Calculated properties

1. nitrided SiO2 on (110) silicon, Si atom (bonded to 1 O at 1.62 Å, 1 N at 1.75 Å and 2 Si at 2.30 to 2.38 Å; 1.8 Å from the defect's centre; 0.8 Å into the Si from the interface) at an N dangling bond (backed by two Si) (charge 0; spin moment 1 μB; 0.2 Å into the Si from the interface) in a stack: r2SCAN ΔSCF on HSE06 geometries (remark: atoms' shifts narrowly missed their lab check; one small model of the interface; the mean of any spin-split line; the defect has rebonded away from its first site; the frozen core made Si's shifts 12% too large in test molecules) Si 2p chemical shift relative to the same atom in the absence of the defect 0.79 eV
2. diamond cubic Si (Fd-3m, no. 227), Zn_Si-In_Si associate, charge -1, atom: Si with 1 Zn at 2.32 Å and 3 Si at 2.33 to 2.36 Å, 2.3 Å from the defect: r2SCAN ΔSCF (remark: such values missed their lab check; one k-point can split like atoms by about 0.3 eV; the frozen core may make Si's shifts 10 to 20% too large) Si 2p BE shift vs. pristine crystal -0.86 eV, initial-state Si 2p binding-energy shift with respect to the pristine crystal -0.81 eV, screening contribution to the Si 2p binding-energy shift with respect to the pristine crystal -0.05 eV
3. SiO2/4H-SiC (polar faces), Si atom (bonded to 1 H at 1.46 Å, 2 O at 1.63 to 1.67 Å and 1 C at 1.91 Å; bonded to the added H; 1.2 Å into the amorphous SiO2 from the interface at the C face (000-1) of 4H-SiC) at interstitial H (charge -1; 1.7 Å into the amorphous SiO2 from the interface at the C face (000-1) of 4H-SiC) in a stack: HSE06 ΔSCF (remark: atoms' shifts narrowly missed their lab check; one small model of the interface; atoms move off their sites; the frozen core made Si's shifts 12% too large in test molecules; includes this model's interface dipole) Si 2p core-level shift relative to the mean binding energy inside defect-free 4H-SiC 0.28 eV